Computed values

CH3OH adsorbed on the Mo(110) surface was studied in rev-vdW-DF2 (remark: this method missed its lab check on binding energies), where its harmonic ΔG_ads at 200 °C, 10 Pa equals 0.33 eV, its harmonic ΔG_ads at 300 °C, 10 Pa equals 0.56 eV and its harmonic ΔG_ads at 400 °C, 10 Pa equals 0.79 eV.